SiH2I adsorbed on Si-terminated PtSi(011) (axes b < a < c) precovered with 6.3 Cl per nm², 1.58 nm² cell / rev-vdW-DF2 / shortest adsorbate-to-substrate Si–Pt bond distance: 2.42 angstrom / longest Si-H bond length in the adsorbate: 1.49 angstrom / intra-adsorbate Si–I bond length: 2.49 angstrom